Formula; Symmetry; System; experiment; Theory; Remark; Result
Te; Cmmm; (100) surface, 11.3 Å film; -; DFT (LDA); doubtful; DOS within ~0.2 eV of E_F 0.487 states/eV per atom
W2MoSi6; C222; Nb substituting for W, 25% Nb; -; DFT (PBE); -; "unit cell dimension a 4.657 Å; lattice parameter b 8.086 Å; cell parameter along the c axis 6.592 Å; average of the 10 shortest interatomic distances from the doping site 2.653 Å; lattice volume change on a per-atom basis 1.216 %"
CuNaO2; #12; Mg(Na) defect, on 1 of 12 sublattice sites; -; DFT (r2SCAN); -; energy of substitution -2.01 eV
AgSb2AlSe5; P3m1; sheet, 2 layers; -; optB88-vdW; doubtful; work function Φ 4.07 eV
ordered Ta0.5Nb0.5Al3; #12; -; -; DFT (PBE); doubtful: it includes the strain energy of another functional's geometry; E_form -0.37 eV per atom
trigonal I3Sb; -; isolated sheet, number of layers: 3; -; DFT (LDA); -; electron affinity χ 4.20 eV
CFe2Ni; #9; -; -; DFT (PBEsol); -; E_form 0.04 eV per atom
ordered Ga0.2Al0.8As; #44; -; -; DFT (PBE); doubtful; CBM effective mass 0.33 m_e
HfIn2O7Si; #8; -; -; MACE-MPA-0+D3(BJ) (machine-learned potential); -; E_form -2.58 eV per atom
MnP-type GePt; -; (001) surface, 9.3 Å thin film; -; DFT (PBE); -; surface energy 1.08 J/m^2
Ge2SeSnTe2; #156; -; -; PET-OMAD-S (machine-learned potential); -; minimum optical phonon frequency ω_min at the Γ point (imaginary modes negative) 15.35 1/cm
ω-Zr; #191; (0001) surface, 5.2 Å thin film; Zr (P63/mmc): work function 3.9 eV (thermionic emission); DFT (PBE); -; work function Φ 3.74 eV
high-temperature BaGeO3; -; (001) surface, 6.4 Å thin film; -; LAK; -; electron affinity χ 1.31 eV
Al2GaO6Sc; #146; -; -; SCAN; doubtful: it includes the strain energy of another functional's geometry; mixing energy relative to GaAl3O6 and GaSc3O6 in the R3 structure 26.54 meV/atom
ordered Sn0.5Ge0.5Se; #26; isolated sheet, 1L nanosheet; -; rev-vdW-DF2; -; "mean nearest-neighbor separation 2.623 Å; thickness t measured between outermost atomic centres 2.699 Å; unit cell dimension a 4.090 Å; lattice parameter b 4.389 Å"
AsBBiIn; #160; (11-20) surface, 4.1 Å thin film; -; DFT (r2SCAN); doubtful: it includes the strain energy of another functional's geometry; surface energy 0.39 J/m^2
As2Ga3Sb; #156; (11-20) surface, 4.1 Å thin film; -; DFT (PBE); -; valence band maximum below the vacuum level 5.05 eV
rock-salt MgO; -; (001) surface, 12.6 Å thin film; MgO (Fm-3m): electron affinity 1 eV; PBE+D3(BJ); -; electron affinity χ 1.53 eV
B19 IrMo; #51; (001) surface, 19.2 Å thin film; -; DFT (r2SCAN); -; surface energy 2.58 J/m^2
AuIn2Ni3; #107; -; -; MACE-MPA-0 (machine-learned potential); -; V/N 16.4 Å³ per atom
cerussite (CO3Pb); #62; (001) surface, 8.6 Å thin film; -; PET-MAD-S 1.6 (machine-learned potential); -; surface energy 0.34 J/m^2
ordered HfGe0.5Si0.5O4; #82; -; -; MACE-MPA-0+D3(BJ) (machine-learned potential); -; E_form -3.12 eV per atom
AgScS2; R3m; neutral Sc vacancy, 28-atom cell; -; DFT (PBE); -; "calculated largest energy gap near the Fermi level 1.421 eV; calculated gap between the highest occupied and lowest unoccupied levels 0.000 eV"
PbBr2; Cmce; sheet, 1 layer; -; r²SCAN+rVV10; -; valence band maximum below the vacuum level 7.33 eV
GeMoSi; #107; neutral Ge(Mo) defect, 27-atom cell, chemical potentials of the pure elements; -; AM05; doubtful: it includes the strain energy of another functional's geometry; formation energy E_f 4.90 eV
Mn2O7V2; #12; (010) surface, 12.8 Å thin film; -; DFT (PBE); -; work function Φ 4.51 eV
O5Ta2; #65; (010) surface, 6.6 Å thin film; bulk O5Ta2 (phase not stated): band gap 4.2 eV (300 K); HSE06@PBE; -; calculated E_gap 3.79 eV
MoTaW2; #40; -; -; EAM (force field); -; K_0 269 GPa
ordered SnS0.25Se0.5Te0.25; #6; isolated sheet, number of layers: 2; -; rev-vdW-DF2; -; valence band maximum below the vacuum level 4.27 eV
O4RuTi; #65; -; -; DFT (LDA); -; magnetization M 0.15 μ_B/atom
ordered WTe0.25S1.75; -; isolated sheet; -; DFT (PBE); -; E_form -0.57 eV per atom
Sn2Si3Ge5C10; C2; -; -; DFT (r2SCAN); -; E_form 0.25 eV per atom